Relaxed structures from a DFT study of Ti substituting for Sc at the coincidence interface of Al3Sc(111) with N-terminated wurtzite AlN(000-1)

They can include metastable forms and reference structures, such as a clean host or a free molecule. Learned potentials proposed many of the starting structures, and made any amorphous part.

A periodic cell (Al133N52Sc26Ti), relaxed in r2SCAN with the first 42 atoms held:
212
Lattice="11.5584 0 0 -5.7792 10.0099 0 0.4357 -1.8215 26.6868" pbc="T T T"
Al 9.463 2.091 21.524
N 1.896 -0.734 21.646
N 5.02 0.044 21.645
N 8.093 0.797 21.587
N -0.288 1.554 21.588
N 5.932 3.157 21.632
N -2.54 3.924 21.591
N 0.586 4.606 21.641
N 3.678 5.422 21.628
N -1.651 6.96 21.646
N 4.521 8.515 21.634
N 2.839 2.342 21.706
N 6.767 6.238 21.708
N 1.432 7.695 21.701
Al 0.093 -0.245 22.242
Al 3.24 0.523 22.241
Al 6.345 1.363 22.238
Al 4.173 3.673 22.249
Al -1.172 5.153 22.244
Al 1.919 5.875 22.246
Al 4.947 6.727 22.242
Al -3.413 7.491 22.241
Al -0.34 8.261 22.237
Al 8.54 -0.987 22.253
Al 1.031 2.829 22.266
Al 7.252 4.425 22.26
Al 2.216 -0.417 24.783
Al 5.123 -0.433 24.786
Al 5.075 4.538 24.823
Al 2.209 4.629 24.821
Al -2.12 7.066 24.789
Al 3.72 7.064 24.816
Al 8.05 -0.421 24.884
Al 10.939 -0.405 24.853
Al 6.552 2.018 24.858
Al 0.74 2.106 24.886
Sc 3.612 2.074 24.883
Al 7.989 4.525 24.888
Al -0.712 4.599 24.859
Sc 6.587 7.032 24.88
Sc 0.801 7.121 24.885
Sc 9.444 2.069 24.973
Al 3.235 2.218 0.54
Al 4.674 4.713 0.525
Al 1.772 4.751 0.543
Al 0.328 7.239 0.526
Al 6.107 7.21 0.543
Al -3.989 9.741 0.54
Al -1.115 9.733 0.54
Al 1.811 9.731 0.544
Al 4.691 9.739 0.525
Sc 0.366 2.25 0.583
Sc 6.129 2.192 0.58
Al 9.031 2.217 0.58
Al -1.11 4.75 0.581
Al 7.547 4.713 0.58
Sc -2.582 7.24 0.584
Sc 3.231 7.232 0.582
Sc 9.018 0.549 2.928
Al 0.346 0.561 2.931
Sc 3.23 0.558 2.921
Al 6.124 0.55 2.926
Al 1.788 3.067 2.923
Al 4.676 3.053 2.927
Sc 0.343 5.575 2.924
Al 3.227 5.567 2.931
Sc 6.109 5.559 2.924
Al -4 8.064 2.928
Al -1.11 8.069 2.932
Al 1.789 8.067 2.933
Al 4.676 8.061 2.932
Al -1.101 3.066 2.952
Al 7.569 3.055 2.95
Al -2.555 5.564 2.955
Al 1.778 1.396 5.29
Al 4.68 1.393 5.292
Al 7.578 1.378 5.307
Al 10.449 1.384 5.316
Al 0.345 3.911 5.304
Sc 3.226 3.899 5.279
Al 6.116 3.901 5.307
Al -1.099 6.401 5.31
Al 1.784 6.401 5.311
Al 4.671 6.398 5.308
Al 7.55 6.394 5.309
Al -2.55 8.893 5.294
Sc 0.351 8.903 5.293
Al 3.232 8.897 5.312
Sc 6.114 8.897 5.294
Sc 9.008 3.89 5.354
Sc 6.164 2.2 7.648
Al 4.628 -0.274 7.667
Al 7.553 -0.291 7.72
Al 1.805 -0.223 7.663
Al 10.444 -0.242 7.692
Al 3.256 2.183 7.651
Al 9.012 2.204 7.747
Sc 0.341 2.284 7.659
Al -1.103 4.734 7.719
Al 1.824 4.712 7.689
Al 4.699 4.714 7.663
Al 7.561 4.718 7.726
Sc -2.6 7.205 7.674
Al 0.315 7.229 7.675
Sc 3.23 7.225 7.701
Al 6.112 7.28 7.701
Al 0.412 0.675 9.908
Al 4.715 2.878 9.897
Al -1.27 8.128 9.912
Al 5.991 0.386 10.017
Al 2.031 2.975 10.028
Al 3.313 5.527 10.046
Al -4.07 8.334 10.026
Ti 8.912 0.55 10.063
Al -1.12 3.022 10.125
Al 7.575 2.991 10.142
Al -2.546 5.539 10.13
Sc 0.393 5.478 10.091
Sc 6.172 5.651 10.093
Al 1.735 8.043 10.05
Al 4.644 8.202 10.057
Sc 3.252 0.548 11.97
Sc 0.09 -0.538 12.312
Al 0.774 2.679 12.34
Sc 3.849 3.841 12.292
Al -3.212 7.335 12.31
Sc -0.009 8.394 12.296
Al 6.302 1.593 12.354
Al 9.357 2.159 12.404
Al 7.418 4.406 12.422
Al -1.268 4.955 12.418
Al 1.951 6.211 12.412
Al 4.76 6.642 12.416
Al 3.002 8.898 12.397
N 3.236 0.545 14.157
N 6.366 1.341 14.293
N 9.444 2.058 14.342
N 0.983 2.854 14.286
N 7.236 4.411 14.347
N -1.198 5.15 14.34
N -3.421 7.45 14.252
N 8.565 -0.973 14.364
N 0.131 -0.245 14.383
N 4.099 3.639 14.356
N 1.896 5.944 14.358
N 5.01 6.706 14.361
N -0.307 8.261 14.354
Al 1.939 -0.745 14.802
Al 4.999 0.059 14.802
Al 2.774 2.318 14.797
Al 5.885 3.14 14.839
Al 0.579 4.652 14.842
Al 6.787 6.204 14.837
Al -1.635 6.962 14.828
Al 8.119 0.802 14.878
Al -0.335 1.552 14.855
Al -2.544 3.868 14.855
Al 3.669 5.436 14.885
Al 1.465 7.74 14.878
Al 4.557 8.493 14.88
N 1.931 -0.745 16.719
N 5.002 0.053 16.719
N 2.784 2.322 16.712
N 5.9 3.124 16.746
N 6.795 6.21 16.744
N -1.656 6.963 16.738
N 8.121 0.812 16.803
N -0.331 1.577 16.786
N -2.541 3.873 16.788
N 0.578 4.644 16.75
N 3.675 5.426 16.782
N 1.453 7.732 16.771
N 4.559 8.496 16.778
Al 8.562 -1.009 17.299
Al 0.139 -0.244 17.255
Al 3.234 0.547 17.288
Al 6.323 1.332 17.28
Al 9.458 2.088 17.335
Al 1.031 2.856 17.279
Al 4.113 3.618 17.272
Al 7.224 4.417 17.277
Al -1.194 5.175 17.274
Al 1.897 5.937 17.303
Al 5.017 6.704 17.302
Al -3.425 7.474 17.291
Al -0.327 8.258 17.27
N 8.546 -1.022 19.197
N 0.139 -0.253 19.166
N 3.231 0.549 19.196
N 6.314 1.329 19.178
N 1.057 2.852 19.183
N 4.125 3.623 19.185
N 7.218 4.437 19.183
N -1.186 5.189 19.176
N 1.895 5.93 19.205
N 5.011 6.71 19.205
N -3.43 7.475 19.2
N -0.324 8.258 19.189
N 9.461 2.089 19.33
Al 1.909 -0.745 19.743
Al 5.002 0.036 19.742
Al 8.042 0.738 19.682
Al -0.214 1.536 19.68
Al 5.903 3.137 19.737
Al -2.565 3.994 19.683
Al 0.582 4.637 19.745
Al 3.678 5.42 19.732
Al -1.648 6.976 19.74
Al 4.554 8.501 19.737
Al 2.825 2.344 19.772
Al 6.774 6.224 19.772
Al 1.436 7.706 19.765

A periodic cell (Al133N52Sc26Ti), relaxed in r2SCAN with the first 42 atoms held:
212
Lattice="11.5584 0 0 -5.7792 10.0099 0 0.4357 -1.8215 26.6868" pbc="T T T"
Al 9.463 2.091 21.524
N 1.896 -0.734 21.646
N 5.02 0.044 21.645
N 8.093 0.797 21.587
N -0.288 1.554 21.588
N 5.932 3.157 21.632
N -2.54 3.924 21.591
N 0.586 4.606 21.641
N 3.678 5.422 21.628
N -1.651 6.96 21.646
N 4.521 8.515 21.634
N 2.839 2.342 21.706
N 6.767 6.238 21.708
N 1.432 7.695 21.701
Al 0.093 -0.245 22.242
Al 3.24 0.523 22.241
Al 6.345 1.363 22.238
Al 4.173 3.673 22.249
Al -1.172 5.153 22.244
Al 1.919 5.875 22.246
Al 4.947 6.727 22.242
Al -3.413 7.491 22.241
Al -0.34 8.261 22.237
Al 8.54 -0.987 22.253
Al 1.031 2.829 22.266
Al 7.252 4.425 22.26
Al 2.216 -0.417 24.783
Al 5.123 -0.433 24.786
Al 5.075 4.538 24.823
Al 2.209 4.629 24.821
Al -2.12 7.066 24.789
Al 3.72 7.064 24.816
Al 8.05 -0.421 24.884
Al 10.939 -0.405 24.853
Al 6.552 2.018 24.858
Al 0.74 2.106 24.886
Sc 3.612 2.074 24.883
Al 7.989 4.525 24.888
Al -0.712 4.599 24.859
Sc 6.587 7.032 24.88
Sc 0.801 7.121 24.885
Sc 9.444 2.069 24.973
Al 3.236 2.216 0.541
Al 1.774 4.748 0.544
Al 4.675 4.711 0.526
Al 0.329 7.237 0.526
Al 6.108 7.208 0.544
Al -3.988 9.739 0.539
Al -1.114 9.731 0.539
Al 1.814 9.729 0.541
Al 4.692 9.736 0.524
Sc 0.367 2.247 0.582
Sc 6.13 2.19 0.581
Al 9.032 2.215 0.579
Al -1.108 4.747 0.581
Al 7.548 4.711 0.58
Sc -2.581 7.237 0.584
Sc 3.233 7.229 0.582
Al 6.126 0.548 2.924
Sc 9.021 0.545 2.924
Al 0.348 0.557 2.932
Sc 3.232 0.554 2.921
Al 4.677 3.049 2.929
Al 1.789 3.062 2.927
Sc 0.345 5.57 2.924
Al 3.228 5.56 2.933
Sc 6.11 5.554 2.928
Al -4 8.06 2.926
Al -1.108 8.064 2.928
Al 1.793 8.062 2.93
Al 4.677 8.057 2.932
Al -1.097 3.06 2.953
Al 7.571 3.051 2.951
Al -2.553 5.557 2.952
Al 1.781 1.39 5.293
Al 4.684 1.389 5.291
Al 7.579 1.374 5.303
Al 10.457 1.38 5.311
Al 0.347 3.903 5.307
Sc 3.233 3.894 5.292
Al 6.119 3.898 5.314
Al -1.094 6.392 5.307
Al 1.788 6.394 5.309
Al 4.673 6.391 5.312
Al 7.549 6.386 5.309
Al -2.548 8.89 5.292
Sc 0.348 8.894 5.28
Al 3.235 8.892 5.309
Sc 6.12 8.882 5.294
Sc 9.008 3.893 5.354
Al 4.626 -0.285 7.651
Al 7.535 -0.31 7.688
Al 10.467 -0.261 7.676
Al 1.815 -0.244 7.67
Al 3.267 2.176 7.659
Sc 6.172 2.189 7.655
Al 9.016 2.215 7.718
Sc 0.346 2.275 7.672
Al -1.109 4.728 7.725
Al 1.836 4.702 7.699
Al 4.712 4.714 7.688
Al 7.548 4.728 7.748
Sc -2.591 7.198 7.653
Al 0.318 7.211 7.663
Sc 3.229 7.225 7.701
Al 6.116 7.24 7.721
Al 0.476 0.658 9.911
Al 4.74 2.927 9.898
Al -1.281 8.114 9.903
Al 5.927 0.382 10.026
Al 2.055 2.98 10.029
Al 1.718 8.003 10.045
Al -4.082 8.254 10.019
Sc 8.909 0.545 10.092
Al -1.122 3.06 10.127
Al 7.541 3.078 10.117
Sc 0.395 5.467 10.091
Al 3.365 5.514 10.054
Al -2.609 5.574 10.149
Ti 6.164 5.635 10.061
Al 4.686 8.114 10.056
Sc 3.223 0.543 11.97
Sc 0.08 -0.55 12.31
Al 6.328 1.603 12.342
Al 0.773 2.72 12.328
Sc 3.862 3.816 12.3
Al -3.16 7.39 12.336
Sc -0.001 8.388 12.291
Al 9.318 2.23 12.425
Al 7.353 4.439 12.397
Al -1.289 4.992 12.422
Al 1.958 6.193 12.415
Al 4.787 6.589 12.386
Al 2.987 8.848 12.423
N 3.234 0.549 14.157
N 6.366 1.338 14.291
N 0.975 2.857 14.276
N 7.223 4.427 14.332
N -1.202 5.163 14.348
N 5.022 6.704 14.342
N -3.421 7.458 14.265
N 0.124 -0.239 14.379
N 9.438 2.08 14.35
N 4.095 3.637 14.362
N 1.898 5.939 14.361
N -0.305 8.266 14.354
N 2.796 9.025 14.378
Al 1.934 -0.736 14.803
Al 5 0.063 14.801
Al 2.768 2.319 14.797
Al 5.885 3.138 14.831
Al 0.575 4.655 14.843
Al 6.789 6.212 14.847
Al -1.632 6.971 14.838
Al 8.122 0.801 14.868
Al -0.342 1.56 14.855
Al -2.555 3.887 14.855
Al 3.673 5.437 14.879
Al 1.466 7.735 14.879
Al 4.564 8.487 14.886
N 1.928 -0.739 16.72
N 5.001 0.056 16.719
N 2.78 2.325 16.712
N 5.902 3.126 16.741
N 6.795 6.214 16.749
N -1.657 6.969 16.745
N 8.122 0.812 16.797
N -0.333 1.58 16.784
N -2.548 3.881 16.788
N 0.576 4.645 16.751
N 3.678 5.43 16.779
N 1.451 7.731 16.772
N 4.564 8.494 16.78
Al 8.562 -1.009 17.295
Al 0.138 -0.241 17.257
Al 3.233 0.551 17.289
Al 6.324 1.334 17.276
Al 9.454 2.092 17.33
Al 1.029 2.858 17.281
Al 4.114 3.62 17.267
Al 7.22 4.419 17.281
Al -1.196 5.179 17.275
Al 1.897 5.937 17.302
Al 5.018 6.705 17.309
Al -3.426 7.48 17.294
Al -0.327 8.262 17.273
N 8.546 -1.021 19.194
N 0.138 -0.251 19.166
N 3.231 0.55 19.196
N 6.314 1.331 19.176
N 1.056 2.853 19.183
N 4.125 3.623 19.183
N 7.217 4.438 19.185
N -1.187 5.19 19.177
N 1.895 5.93 19.204
N 5.01 6.711 19.208
N -3.431 7.478 19.201
N -0.323 8.26 19.191
N 9.46 2.091 19.328
Al 1.908 -0.742 19.743
Al 5.002 0.038 19.742
Al 8.042 0.739 19.681
Al -0.216 1.538 19.68
Al 5.902 3.138 19.736
Al -2.566 3.994 19.683
Al 0.581 4.639 19.745
Al 3.677 5.42 19.733
Al -1.648 6.978 19.74
Al 4.553 8.502 19.737
Al 2.825 2.346 19.771
Al 6.774 6.226 19.774
Al 1.437 7.707 19.765

A periodic cell (Al133N52Sc26Ti), relaxed in r2SCAN with the first 42 atoms held:
212
Lattice="11.5584 0 0 -5.7792 10.0099 0 0.4357 -1.8215 26.6868" pbc="T T T"
Al 9.463 2.091 21.524
N 1.896 -0.734 21.646
N 5.02 0.044 21.645
N 8.093 0.797 21.587
N -0.288 1.554 21.588
N 5.932 3.157 21.632
N -2.54 3.924 21.591
N 0.586 4.606 21.641
N 3.678 5.422 21.628
N -1.651 6.96 21.646
N 4.521 8.515 21.634
N 2.839 2.342 21.706
N 6.767 6.238 21.708
N 1.432 7.695 21.701
Al 0.093 -0.245 22.242
Al 3.24 0.523 22.241
Al 6.345 1.363 22.238
Al 4.173 3.673 22.249
Al -1.172 5.153 22.244
Al 1.919 5.875 22.246
Al 4.947 6.727 22.242
Al -3.413 7.491 22.241
Al -0.34 8.261 22.237
Al 8.54 -0.987 22.253
Al 1.031 2.829 22.266
Al 7.252 4.425 22.26
Al 2.216 -0.417 24.783
Al 5.123 -0.433 24.786
Al 5.075 4.538 24.823
Al 2.209 4.629 24.821
Al -2.12 7.066 24.789
Al 3.72 7.064 24.816
Al 8.05 -0.421 24.884
Al 10.939 -0.405 24.853
Al 6.552 2.018 24.858
Al 0.74 2.106 24.886
Sc 3.612 2.074 24.883
Al 7.989 4.525 24.888
Al -0.712 4.599 24.859
Sc 6.587 7.032 24.88
Sc 0.801 7.121 24.885
Sc 9.444 2.069 24.973
Al 3.234 2.216 0.54
Al 1.772 4.748 0.545
Al 4.672 4.711 0.526
Al 0.326 7.237 0.527
Al 6.105 7.207 0.542
Al -3.99 9.74 0.539
Al -1.117 9.731 0.539
Al 1.81 9.73 0.542
Al 4.689 9.737 0.524
Sc 0.364 2.248 0.582
Sc 6.127 2.19 0.581
Al 9.029 2.215 0.58
Al -1.111 4.747 0.582
Al 7.545 4.71 0.58
Sc -2.583 7.237 0.584
Sc 3.229 7.229 0.582
Al 6.121 0.549 2.927
Sc 9.015 0.546 2.924
Al 0.343 0.558 2.928
Sc 3.227 0.555 2.921
Al 4.673 3.049 2.93
Al 1.787 3.064 2.925
Sc 0.34 5.571 2.929
Al 3.224 5.561 2.933
Sc 6.106 5.555 2.924
Al -4.004 8.06 2.924
Al -1.112 8.065 2.931
Al 1.787 8.064 2.933
Al 4.671 8.056 2.93
Al -1.105 3.062 2.951
Al 7.564 3.05 2.953
Al -2.559 5.557 2.953
Al 1.777 1.391 5.292
Al 4.677 1.39 5.294
Al 7.57 1.376 5.306
Al 10.447 1.38 5.309
Al 0.341 3.909 5.309
Sc 3.217 3.896 5.292
Al 6.111 3.892 5.31
Al -1.098 6.391 5.315
Al 1.782 6.395 5.313
Al 4.668 6.391 5.31
Al 7.544 6.388 5.306
Al -2.554 8.888 5.291
Sc 0.341 8.891 5.292
Al 3.228 8.892 5.308
Sc 6.114 8.889 5.282
Sc 9.01 3.892 5.355
Al 4.614 -0.292 7.659
Al 7.52 -0.315 7.699
Al 10.45 -0.254 7.666
Al 1.805 -0.237 7.655
Al 3.244 2.178 7.666
Sc 6.162 2.189 7.67
Al 9.014 2.222 7.725
Sc 0.335 2.271 7.652
Al -1.093 4.735 7.748
Al 1.799 4.719 7.72
Al 4.684 4.702 7.674
Al 7.554 4.719 7.72
Sc -2.606 7.196 7.66
Al 0.311 7.199 7.689
Sc 3.229 7.226 7.701
Al 6.109 7.266 7.69
Al 0.466 0.676 9.904
Al 4.694 2.88 9.905
Al -1.251 8.064 9.906
Al 5.918 0.357 10.026
Al 1.992 3.029 10.021
Al 4.658 8.15 10.05
Al -4.053 8.314 10.026
Sc 8.897 0.548 10.094
Al -1.061 3.096 10.147
Al 7.573 3.062 10.123
Ti 0.387 5.478 10.061
Al 3.269 5.522 10.051
Al -2.516 5.56 10.127
Sc 6.162 5.643 10.092
Al 1.68 7.963 10.051
Sc 3.235 0.569 11.971
Sc 0.073 -0.559 12.304
Al 6.372 1.574 12.328
Sc 3.848 3.832 12.298
Al -3.173 7.359 12.323
Sc -0.028 8.39 12.299
Al 9.359 2.23 12.429
Al 0.794 2.655 12.353
Al 7.441 4.443 12.416
Al -1.225 5.029 12.397
Al 1.899 6.196 12.386
Al 4.749 6.628 12.413
Al 2.969 8.85 12.426
N 3.239 0.549 14.157
N 6.373 1.345 14.28
N 0.982 2.852 14.289
N 7.246 4.421 14.338
N -1.181 5.167 14.332
N 1.891 5.929 14.343
N -3.423 7.459 14.263
N 0.126 -0.243 14.378
N 9.452 2.078 14.357
N 4.104 3.639 14.357
N 5.006 6.701 14.358
N -0.305 8.27 14.359
N 2.79 9.026 14.381
Al 1.937 -0.739 14.802
Al 5.005 0.068 14.8
Al 2.778 2.319 14.798
Al 5.895 3.142 14.83
Al 6.787 6.21 14.837
Al -1.633 6.972 14.829
Al 8.127 0.805 14.868
Al -0.336 1.553 14.864
Al -2.532 3.887 14.855
Al 0.58 4.649 14.852
Al 3.665 5.433 14.885
Al 1.464 7.731 14.873
Al 4.56 8.489 14.886
N 1.931 -0.74 16.72
N 5.006 0.058 16.718
N 2.787 2.324 16.713
N 5.906 3.127 16.74
N 6.795 6.213 16.743
N -1.655 6.967 16.74
N 8.125 0.814 16.797
N -0.328 1.577 16.79
N -2.538 3.883 16.788
N 0.579 4.644 16.756
N 3.674 5.427 16.781
N 1.453 7.726 16.769
N 4.564 8.496 16.781
Al 8.562 -1.009 17.293
Al 0.141 -0.244 17.26
Al 3.237 0.55 17.288
Al 6.327 1.336 17.278
Al 9.459 2.092 17.331
Al 1.034 2.856 17.284
Al 4.117 3.619 17.269
Al 7.226 4.421 17.276
Al -1.192 5.181 17.279
Al 1.897 5.936 17.308
Al 5.018 6.704 17.304
Al -3.425 7.478 17.29
Al -0.325 8.261 17.268
N 8.546 -1.021 19.193
N 0.14 -0.252 19.168
N 3.233 0.55 19.196
N 6.316 1.331 19.176
N 1.059 2.852 19.185
N 4.128 3.623 19.183
N 7.22 4.438 19.182
N -1.185 5.191 19.179
N 1.896 5.93 19.207
N 5.011 6.71 19.206
N -3.43 7.477 19.199
N -0.323 8.26 19.188
N 9.462 2.091 19.328
Al 1.91 -0.744 19.743
Al 5.003 0.038 19.742
Al 8.044 0.739 19.681
Al -0.214 1.537 19.68
Al 5.905 3.138 19.737
Al -2.564 3.995 19.683
Al 0.583 4.638 19.746
Al 3.679 5.42 19.733
Al -1.647 6.979 19.74
Al 4.553 8.501 19.737
Al 2.827 2.345 19.772
Al 6.776 6.225 19.772
Al 1.437 7.708 19.765

A periodic cell (Al133N52Sc26Ti), relaxed in r2SCAN with the first 42 atoms held:
212
Lattice="11.5584 0 0 -5.7792 10.0099 0 0.4357 -1.8215 26.6868" pbc="T T T"
Al 9.463 2.091 21.524
N 1.896 -0.734 21.646
N 5.02 0.044 21.645
N 8.093 0.797 21.587
N -0.288 1.554 21.588
N 5.932 3.157 21.632
N -2.54 3.924 21.591
N 0.586 4.606 21.641
N 3.678 5.422 21.628
N -1.651 6.96 21.646
N 4.521 8.515 21.634
N 2.839 2.342 21.706
N 6.767 6.238 21.708
N 1.432 7.695 21.701
Al 0.093 -0.245 22.242
Al 3.24 0.523 22.241
Al 6.345 1.363 22.238
Al 4.173 3.673 22.249
Al -1.172 5.153 22.244
Al 1.919 5.875 22.246
Al 4.947 6.727 22.242
Al -3.413 7.491 22.241
Al -0.34 8.261 22.237
Al 8.54 -0.987 22.253
Al 1.031 2.829 22.266
Al 7.252 4.425 22.26
Al 2.216 -0.417 24.783
Al 5.123 -0.433 24.786
Al 5.075 4.538 24.823
Al 2.209 4.629 24.821
Al -2.12 7.066 24.789
Al 3.72 7.064 24.816
Al 8.05 -0.421 24.884
Al 10.939 -0.405 24.853
Al 6.552 2.018 24.858
Al 0.74 2.106 24.886
Sc 3.612 2.074 24.883
Al 7.989 4.525 24.888
Al -0.712 4.599 24.859
Sc 6.587 7.032 24.88
Sc 0.801 7.121 24.885
Sc 9.444 2.069 24.973
Al 3.225 2.214 0.541
Al 1.762 4.747 0.544
Al 4.664 4.71 0.526
Al 0.317 7.236 0.526
Al 6.096 7.206 0.542
Al -3.999 9.738 0.54
Al -1.126 9.729 0.54
Al 1.801 9.728 0.544
Al 4.68 9.735 0.524
Sc 0.355 2.246 0.584
Sc 6.117 2.189 0.582
Al 9.019 2.213 0.579
Al -1.12 4.746 0.583
Al 7.536 4.709 0.578
Sc -2.593 7.236 0.586
Sc 3.22 7.228 0.582
Al 6.104 0.546 2.928
Sc 8.999 0.542 2.926
Al 0.327 0.555 2.93
Sc 3.21 0.551 2.924
Al 4.657 3.045 2.932
Al 1.771 3.062 2.925
Sc 0.322 5.568 2.926
Al 3.208 5.561 2.934
Sc 6.09 5.552 2.926
Al -4.019 8.056 2.928
Al -1.129 8.062 2.931
Al 1.77 8.06 2.933
Al 4.654 8.053 2.93
Al 7.547 3.048 2.953
Al -1.122 3.059 2.951
Al -2.576 5.558 2.955
Al 1.751 1.387 5.293
Al 4.651 1.381 5.302
Al 7.541 1.372 5.307
Al 10.42 1.375 5.313
Al 0.317 3.903 5.303
Sc 3.2 3.889 5.287
Al 6.086 3.891 5.315
Sc 8.978 3.884 5.347
Al -1.13 6.391 5.315
Al 1.756 6.391 5.316
Al 4.646 6.387 5.315
Al 7.52 6.385 5.321
Al -2.579 8.879 5.301
Sc 0.315 8.889 5.289
Al 3.204 8.884 5.31
Sc 6.089 8.886 5.282
Al 4.588 -0.301 7.671
Al 7.488 -0.31 7.698
Al 10.425 -0.263 7.67
Al 1.772 -0.239 7.657
Al 3.222 2.173 7.668
Sc 6.128 2.191 7.678
Al 8.976 2.207 7.723
Sc 0.303 2.272 7.651
Al -1.133 4.73 7.712
Al 1.784 4.71 7.688
Al 4.665 4.704 7.676
Al 7.522 4.716 7.735
Sc -2.623 7.198 7.701
Al 0.275 7.225 7.682
Sc 3.196 7.227 7.712
Al 6.084 7.262 7.701
Al 0.408 0.666 9.894
Al 5.86 0.383 10.006
Al 4.666 2.863 9.956
Al 1.977 2.987 10.017
Al 3.259 5.54 10.049
Al 1.645 8.008 10.04
Al -1.313 8.057 10.048
Al -4.096 8.331 10.029
Sc 8.851 0.536 10.122
Al -1.165 3.045 10.097
Al -2.576 5.515 10.133
Sc 0.352 5.475 10.102
Sc 6.122 5.619 10.12
Al 4.621 8.151 10.071
Al 7.461 2.993 10.233
Sc 3.289 0.513 11.969
Sc 0.023 -0.516 12.31
Al 0.737 2.693 12.34
Sc 3.695 3.891 12.291
Al -3.266 7.328 12.309
Ti 0.072 8.453 12.273
Al 6.61 1.166 12.396
Al 7.499 4.492 12.429
Al -1.254 4.94 12.429
Al 1.863 6.285 12.43
Al 4.739 6.638 12.426
Al 9.396 2.203 12.457
Al 2.84 8.924 12.501
N 3.25 0.552 14.149
N -3.407 7.456 14.244
N -0.296 8.263 14.249
N 6.411 1.365 14.315
N 1.002 2.856 14.286
N 4.113 3.639 14.329
N 7.248 4.418 14.335
N -1.183 5.163 14.35
N 0.138 -0.242 14.385
N 9.47 2.081 14.391
N 1.906 5.935 14.366
N 5.015 6.712 14.365
N 8.605 -0.967 14.455
Al 1.949 -0.736 14.792
Al 5.028 0.067 14.754
Al 2.792 2.318 14.798
Al 5.9 3.144 14.824
Al 0.59 4.652 14.85
Al 6.795 6.209 14.836
Al -1.618 6.971 14.808
Al 8.157 0.817 14.924
Al -0.314 1.558 14.872
Al -2.53 3.885 14.871
Al 3.679 5.436 14.89
Al 1.474 7.745 14.853
Al 4.582 8.493 14.917
N 1.942 -0.741 16.713
N 5.02 0.048 16.69
N 2.8 2.325 16.711
N 5.909 3.131 16.739
N 6.808 6.213 16.741
N -1.639 6.978 16.722
N 8.137 0.823 16.834
N -0.313 1.578 16.8
N -2.533 3.886 16.8
N 0.587 4.643 16.756
N 3.686 5.428 16.784
N 1.448 7.733 16.758
N 4.582 8.494 16.805
Al 8.569 -1.011 17.291
Al 0.156 -0.242 17.268
Al 3.252 0.546 17.277
Al 6.33 1.337 17.273
Al 9.474 2.099 17.346
Al 1.046 2.858 17.286
Al 4.126 3.62 17.275
Al 7.231 4.42 17.281
Al -1.183 5.186 17.272
Al 1.902 5.941 17.298
Al 5.031 6.702 17.312
Al -3.412 7.48 17.285
Al -0.317 8.265 17.277
N 8.549 -1.025 19.194
N 0.149 -0.25 19.174
N 3.241 0.549 19.189
N 6.315 1.331 19.174
N 1.066 2.854 19.187
N 4.131 3.624 19.186
N 7.223 4.439 19.185
N -1.18 5.196 19.176
N 1.901 5.934 19.202
N 5.018 6.708 19.21
N -3.423 7.477 19.195
N -0.319 8.262 19.19
N 9.47 2.094 19.337
Al 1.917 -0.743 19.743
Al 5.007 0.039 19.744
Al 8.047 0.739 19.675
Al -0.207 1.539 19.683
Al 5.907 3.138 19.737
Al -2.559 3.998 19.682
Al 0.588 4.641 19.744
Al 3.682 5.42 19.733
Al -1.642 6.979 19.742
Al 4.558 8.501 19.735
Al 2.832 2.344 19.771
Al 6.781 6.225 19.774
Al 1.442 7.708 19.766
